Calculated properties

According to transition-state theory on optB88-vdW//r2SCAN+rVV10 (no better than guessing on published processes), the initial uptake of (2,4-dimethylpentadienyl)(ethylcyclopentadienyl)ruthenium after the inhibitor pyridine (100 Pa; a full layer wherever it stays) on clean TiN(100) vs. amorphous Si3N4 (4.3 NH2/nm², 4.3 NH/nm²) (10 Pa precursor partial pressure) (remark: r2SCAN+rVV10 missed its lab check on sticking probabilities; first steps on ideal surfaces, not a film's selectivity; one patch of a glass that a learned potential made; the slab has a lower form; this approach missed its lab check on selectivity; uptake on Si3N4 may be too low; uptake on TiN(100) may be too low) has a log10 of the uptake rate on TiN(100) over that on Si3N4 (250 °C) of -57.1 and a log10 of the uptake rate on TiN(100) over that on Si3N4 (350 °C) of -49.0.